Computed values

In2PdZr (space group P4/mmm) by r2SCAN -> lattice parameter a 3.226 angstrom, c-axis lattice parameter 7.555 angstrom
WMoS3Se (space group Pmc21), sheet, 3 layers by r2SCAN+D3(BJ) -> cleaving energy 0.50 J/m2
Ga2Mg5Ca (space group Immm), Cd_Ga, substituted fraction x = 1/6 by HSE06 -> DOS within ~0.4 eV of E_F 0.273 states/eV per atom
Pd6TaTe (space group P4/mmm) by r2SCAN-L -> DOS within ~0.4 eV of E_F 0.507 states/eV per atom
AgMg2GeTe4 (space group I-42m) by PBEsol -> DOS within ~0.4 eV of E_F 0.300 states/eV per atom
ZnKSb (11-20) surface (space group P-6m2), 4.5 Å thick by HSEsol -> theoretical band gap 1.47 eV
SnPb2SeTe2 (space group P3m1), neutral Se_Te (next to 3 Pb and 3 Sn), 24-atom host supercell by r2SCAN -> average nearest-neighbor outward relaxation at the defect site -0.077 angstrom, maximum change in position of a host atom 0.234 angstrom
Sc4SbBi3 (space group P2/c) by r2SCAN -> V/N 26.7 Å³/atom
V2NbS6 (space group Cm) by PET-OMat-S (machine-learned potential) (remark: doubtful: it includes the strain energy of another functional's geometry) -> excess enthalpy over a mechanical mixture of R3m NbS2 and R3m VS2 16.57 meV/atom
VHfS2Se2 (space group Pm), 2D form, thickness of 2 layers by r2SCAN+D3(BJ) -> mean distance to the closest neighbouring atom 2.467 angstrom, vertical distance between the top and bottom atoms 9.042 angstrom, mean interlayer distance 5.984 angstrom
calcium nitride fluoride (Ca2NF) (space group Fd-3m), (001) facet, 4.9 Å thick by N12 -> ionization potential (IP) 2.52 eV
Al2Mo2Ti, slab cut parallel to the (100) plane, film thickness ~10 Å, plane indexed on the ordered lattice, Ge replacing the outermost Al atoms by PBEsol -> DOS within ~0.2 eV of E_F 0.776 states/eV per atom
Ga2Pd4ScMg (10-10) surface (space group R-3m), 3.8 Å thick by SevenNet-0 (machine-learned potential) -> E_surf 1.25 J/m2
Zr4IrGa (space group I422) by SG4 -> DOS within ~0.4 eV of E_F 1.111 states/eV per atom
NiPt6W (space group P4/mmm) by vdW-DF -> DOS within ~0.4 eV of E_F 1.105 states/eV per atom, spin polarisation of the electronic states near the Fermi level -18.76 %, largest atomic spin magnetic moment 0.510 μ_B
Pd5ZnBi (space group P4/mmm) by mBEEF -> DOS within ~0.4 eV of E_F 0.517 states/eV per atom
AgAu4Pd4 (100) surface (space group I4/mmm), 16.9 Å thick by r2SCAN -> E_surf 1.47 J/m2
Ru7MnSi4 (space group Cm), mid pair by r2SCAN -> DOS within ~0.4 eV of E_F 0.667 states/eV per atom, spin polarisation of the electronic states near the Fermi level 1.72 %, M_tot per cell 5.824 μ_B, largest atomic spin magnetic moment 3.271 μ_B
CoCrTi2 (space group P4/mmm), neutral V_Ti, 32-atom supercell, referenced to the pure elements by PET-OMat-S (machine-learned potential) -> energy of formation 3.35 eV
NbHf3CN2 (space group Imm2), neutral V_Nb, 35-atom host supercell by r2SCAN+SOC -> DOS within ~0.4 eV of E_F 0.441 states/eV per atom
TiNiSi2 (space group P4/nmm) by PBEsol -> V/N 13.0 Å³/atom
Ir2TiZr5 (space group P-4m2) by r2SCAN -> mass per unit volume 9.670 g/cm³, mean distance to the closest neighbouring atom 2.720 angstrom, lattice parameter a 5.401 angstrom, c-axis lattice parameter 5.230 angstrom, mean Ti–neighbor distance (14 nearest neighbors) 3.105 angstrom, mean Zr–neighbor distance (14 nearest neighbors) 3.106 angstrom
CuIr3 (space group C2/m), neutral V_Cu, 36-atom host supercell by PBEsol -> DOS within ~0.4 eV of E_F 0.942 states/eV per atom
HfLa2CaO6 (010) surface (space group P21/c), 11.9 Å thick by SevenNet-l3i5 (machine-learned potential) -> E_surf 0.91 J/m2
BiYO4 (space group P2/c) by mTASK -> conduction-band effective mass 0.49 mₑ
V2DyGdO8 (space group I-4m2) by PBE0 (remark: doubtful) -> theoretical band gap 4.97 eV
stannite-type AZTS, Pt_Sn, substituted fraction x = 1/4 by HSE06 (remark: doubtful: a missing or small moment may come from starting with too little spin, or none) -> theoretical largest eigenvalue gap in the neighborhood of the Fermi level 0.300 eV, theoretical occupied-unoccupied gap 0.000 eV, M_tot per cell 0.000 μ_B, largest atomic spin magnetic moment 0.000 μ_B
AuCaAs (11-20) surface (space group P63mc), 6.6 Å thick by HISS (remark: doubtful: it includes the strain energy of another functional's geometry) -> E_surf 0.61 J/m2
BeMgSi2As2P2 (space group C2) by PBEsol -> speed of sound (shear waves, polycrystal) 3.636 km/s, elastic Debye temperature θ_D 445.3 K, hole effective mass m_h* harmonically averaged over directions 0.298 mₑ
PdCo3 (0001) surface (space group P63/mmc), 8.2 Å thick by r2SCAN -> mean distance to the closest neighbouring atom 2.439 angstrom, slab thickness d between the centres of the outermost atoms 6.385 angstrom, shortest interatomic distance 2.394 angstrom
BeCd5S3Te3 (space group Cm) by r2SCAN50 -> median ħω of optical transitions 8.249 eV
W2Ti2CN (100) surface (space group I-4m2), 4.2 Å thick by r2SCAN -> E_surf 2.11 J/m2